DFT results

When GaAlS3 (P21/m) is calculated with r2SCAN+rVV10, the density of states effective mass of holes is 2.7 m₀, the N_V (300 K) is 1.1e+20 cm⁻³ and the splitting of the top two valence bands is 0.65 eV.

When Sb2AsS2 (C2/m) is calculated with r2SCAN+rVV10, the density of states effective mass of holes is 0.41 m₀, the N_V (300 K) is 6.5e+18 cm⁻³ and the splitting of the top two valence bands is 0.54 eV.

When AmS2Cl2 (No. 12) is calculated with r2SCAN+rVV10, the density of states effective mass of holes is 5.9 m₀, the N_V (300 K) is 3.6e+20 cm⁻³ and the separation of the two highest valence bands in the VBM spin channel is 0.01 eV.

When ZrB12H12 (No. 15) is calculated with DFT (r2SCAN), the density of states effective mass of holes is 2.3 m₀, the N_V (300 K) is 8.8e+19 cm⁻³ and the separation of the two highest valence bands in the VBM spin channel is 0.86 eV.

When Er(OH)2Cl (No. 11) is calculated with r2SCAN+rVV10, the density of states effective mass of holes is 2.1 m₀, the N_V (300 K) is 7.4e+19 cm⁻³ and the splitting of the top two valence bands is 0.15 eV.

We ran DFT (r2SCAN) on RaBi2F12 (P1) and found that its density of states effective mass of holes is 15 m₀, its N_V (300 K) is 1.5e+21 cm⁻³ and its splitting of the top two valence bands is 0.03 eV.

When SrSe2F10 (No. 15) is calculated with r2SCAN+rVV10, the density of states effective mass of holes is 8.0 m₀, the N_V (300 K) is 5.6e+20 cm⁻³ and the splitting of the top two valence bands is 0.00 eV.

When YAsSe4 (No. 2) is calculated with r2SCAN+rVV10, the density of states effective mass of holes is 3.1 m₀, the N_V (300 K) is 1.4e+20 cm⁻³ and the splitting of the top two valence bands is 0.20 eV.

When Zn2(O2)F4 (No. 12) is calculated with r2SCAN+rVV10, the density of states effective mass of holes is 13 m₀, the N_V (300 K) is 1.2e+21 cm⁻³ and the separation of the two highest valence bands in the VBM spin channel is 0.16 eV.

When InTeBr (P21/c) is calculated with r2SCAN+rVV10, the density of states effective mass of holes is 1.0 m₀, the N_V (300 K) is 2.6e+19 cm⁻³ and the splitting of the top two valence bands is 0.24 eV.

When LiH2Cl (No. 38) is calculated with r2SCAN+rVV10, the density of states effective mass of holes is 11 m₀, the N_V (300 K) is 9.6e+20 cm⁻³ and the splitting of the top two valence bands is 0.06 eV.

We ran r2SCAN+rVV10 on AsS2 (No. 5) and found that its density of states effective mass of holes is 1.5 m₀, its N_V (300 K) is 4.7e+19 cm⁻³ and its splitting of the top two valence bands is 0.02 eV.

When TaNbS4 (No. 6) is calculated with r2SCAN+rVV10, the density of states effective mass of holes is 2.0 m₀, the N_V (300 K) is 7e+19 cm⁻³ and the separation of the two highest valence bands in the VBM spin channel is 0.32 eV.

When CoScCl6 (No. 5) is calculated with r2SCAN+U+rVV10, the density of states effective mass of holes is 4.7 m₀, the N_V (300 K) is 2.6e+20 cm⁻³ and the splitting of the top two valence bands is 0.14 eV.

We ran DFT (r2SCAN) on Tl2C2O4 (thallous oxalate) (No. 14) and found that its density of states effective mass of holes is 3.5 m₀, its N_V (300 K) is 1.7e+20 cm⁻³ and its splitting of the top two valence bands is 0.05 eV.

When Mg2I3Br (No. 12) is calculated with r2SCAN+rVV10, the density of states effective mass of holes is 1.8 m₀, the N_V (300 K) is 6e+19 cm⁻³ and the splitting of the top two valence bands is 0.10 eV.